Computed values

Compound; Symmetry; Method; Remark; Mixing enthalpy with respect to Cmc21 Ag2HgSI2 and Cmc21 Ag2HgSeI2 [meV per atom]
Ag4Hg2SeSI4; Cm; PBEsol+D3(BJ); doubtful: it includes the strain energy of another functional's geometry; 0.487